When a neutral missing selenium atom in LiSr$_2$BiSe [P2$_1$/m] (Se-rich limit) is calculated with r²SCAN, the E$_f$ is 5.05 eV.
We ran r2SCAN+U on HfV$_4$O$_6$ [Pnma] and found that its average volume per atom is 11.0 Å³ per atom.